First-principles data

monoclinic POF$_2$ (P2$_1$, #4) by r2SCAN+D4 → magnetic moment 0.00 μB/atom
cubic Be$_3$As$_2$ (Ia$\bar{3}$, #206) by r2SCAN+rVV10 → magnetic moment 0.00 μB/atom
monoclinic NbSb$_2$ (C2/m, #12) by PBE → magnetic moment 0.00 μB/atom
perovskite RbMnF3 (Pm-3m) by PBE → magnetic moment 0.00 μB/atom
monoclinic TlP$_4$F (P2$_1$/m, #11) by r2SCAN+rVV10 → magnetic moment 0.00 μB/atom
LiF·2H2O (Pna21) by r2SCAN → magnetic moment 0.00 μB/atom
rhombohedral NaCd$_4$As$_3$ (R$\bar{3}$m, #166) by r2SCAN → magnetic moment 0.00 μB/atom
hexagonal WFeP (P$\bar{6}$2m, #189) by PBE → magnetic moment 0.12 μB/atom
TmTi3Bi4 (Fmmm) by PBEsol (remark: 4f moments left out) → magnetic moment 0.00 μB/atom
cubic Cs$_2$Sn$_2$Se$_2$S$_3$ (P$\bar{4}$3m, #215) by r2SCAN+rVV10 → magnetic moment 0.00 μB/atom
rhombohedral Cs$_2$CaLaBr$_6$ (R3m, #160) by r2SCAN → magnetic moment 0.00 μB/atom
monoclinic Ba$_2$PI$_2$ (C2/m, #12) by r2SCAN+rVV10 → magnetic moment 0.00 μB/atom
triclinic P$_2$O$_2$Cl$_2$F$_2$ (P$\bar{1}$, #2) by r2SCAN+D4 → magnetic moment 0.00 μB/atom
cubic BeCl$_2$ (I$\bar{4}$3m, #217) by r2SCAN0 → magnetic moment 0.00 μB/atom
GaTaO4 (I41/a) by r2SCAN → magnetic moment 0.00 μB/atom
cubic LiBrF$_6$ (Fm$\bar{3}$m, #225) by r2SCAN → magnetic moment 0.00 μB/atom